{"formula": "As7 Ga2 In5", "sg": "P1, no. 1", "case": "neutral gallium vacancy (VGa) (site 2 of 2), supercell size: 28 atoms", "xc": "r²SCAN", "calculated max. energy gap near EF [eV]": 0.280, "calculated occupied-unoccupied gap [eV]": 0.000}